Computed values

Calculations on CoNb11As4Te12 in No. 6 with r2SCAN (remark: the magnetic order is undecided) yield a total magnetic moment per atom of 0.08 μ_B/atom.